Calculated properties

At the DFT (r2SCAN) level, orthorhombic Y3AgN (Imma) shows a reflectivity at 450 nm of 39 %, a reflectivity at 550 nm of 38 %, a reflectivity at 633 nm of 39 % and a reflectivity at 650 nm of 40 %.

At the DFT (r2SCAN) level, La$_2$Ir$_5$P$_3$ (#72) shows a ρλ along the worst axis of 34.9 ×10⁻¹⁶ Ω m².